Computed values

Crystal	Case	Theory	min. d(Cl–Ir), adsorbate Cl to surface Ir [Å]
atomic Cl adsorbed on Ir(111), with a quarter layer of O in fcc hollows (2×2)	coverage 0.98 per nm²	vdW-DF2	2.37